DFT results

Crystal & Case & Functional & Remark & Result \\
\hline
clean Si(001)-2×1 & band of the antisymmetric Ge-H stretch of GeH2 bonded to Ge and Si (one mode per cell) at the reacting site after the step Ge2H6(g) → Ge2H5* + H* (at neighbouring atoms of two dimers in one row (bare Si and bare Si)), 2.4 nm² cell & rev-vdW-DF2 & the product may have lower forms & average interatomic distance in the bonds that stretch 1.541 Å \\
α-cristobalite SiO2(101) with 4.9 single silanols per nm² & band of the O-H stretch of weakly hydrogen-bonded OH bonded to Si (4 modes per cell), 1.6 nm² cell & PBEsol & - & average interatomic distance in the bonds that stretch 0.985 Å \\
hydroxylated (0001) surface of α-Al$_2$O$_3$ at a bridging OH coverage of 15.3 nm⁻² & band of the antisymmetric C-H stretch of CH3 bonded to Si (6 modes per cell) at the reacting site after the step O-H* + SiMe3Cl → O-SiMe3* + HCl, 1.4 nm² cell & r²SCAN+rVV10 & the product may have lower forms & average interatomic distance in the bonds that stretch 1.094 Å; bond-projected interatomic force constant in Cartesian coordinates 30.0 eV/Å² \\
β-Si$_3$N$_4$(0001) with 6.0 NH$_2$/nm² and 6.0 NH/nm² & band of the Hf-O stretch of O bonded to C and Hf (mixed with the torsion of NH2 bonded to Si; one mode per cell) at the reacting site after the step N-H* + Hf(MeCp)2Me(OMe) → N-Hf(MeCp)2(OMe)* + CH4, 1.5 nm² cell & rev-vdW-DF2 & the product may have lower forms & average interatomic distance in the bonds that stretch 1.970 Å \\
clean Cu(111) surface & band of the C-C stretch of CH bonded to two C (mixed with the bend of CH bonded to two C; the 3rd highest in wavenumber of 3 such; one mode per cell) at the reacting site after the step aniline → NHPh* + H* (aniline dissociates at a bond to H), 0.9 nm² cell & PBEsol & the product may have lower forms & average interatomic distance in the bonds that stretch 1.398 Å \\
H-terminated diamond(111) (one H per surface C atom) & band of the C-H stretch of CH bonded to three C (mixed with the motion of the slab's own bonds; 16 modes per cell), 0.9 nm² cell & rev-vdW-DF2 & - & average interatomic distance in the bonds that stretch 1.115 Å \\
fully passivated Ge(100)-2×1 with one OH on each dimer atom along one side of the row and one H on each along the other & band of the O-H stretch of OH bonded to Ge (the higher in wavenumber of 2 such; one mode per cell) at the reacting site after the step O-H* + HfCl4 → O-HfCl3* + HCl, 1.3 nm² cell & r²SCAN+rVV10 & the product may have lower forms & average interatomic distance in the bonds that stretch 0.964 Å; bond-projected interatomic force constant in Cartesian coordinates 49.1 eV/Å² \\
bare Ru(0001) & band of the antisymmetric C-H stretch of CH3 bonded to O (2 modes per cell) at the reacting site before the step OMe* + H* → MeOH (earlier: MeOH dissociates at a bond to H), 1.0 nm² cell & r²SCAN+rVV10 & - & average interatomic distance in the bonds that stretch 1.093 Å; bond-projected interatomic force constant in Cartesian coordinates 29.9 eV/Å² \\
clean Mo(110) surface & band of the S-C stretch of CH2 bonded to C and S (mixed with the skeletal bend at Mo bonded to 10 Mo and S; one mode per cell) at the reacting site after the step EtSH → SEt* + H* (EtSH dissociates at a bond to H), 1.1 nm² cell & PBEsol & the product may have lower forms & average interatomic distance in the bonds that stretch 1.844 Å \\
hydroxyl-terminated monoclinic HfO$_2$($\bar{1}$11) with 2.3 terminal and 2.3 bridged OH per nm² & band of the O-H stretch of OH bonded to Hf (3 modes per cell) at the reacting site before the step O-H* + HfI4 → O-HfI3* + HI, 1.3 nm² cell & PBEsol & - & average interatomic distance in the bonds that stretch 0.972 Å \\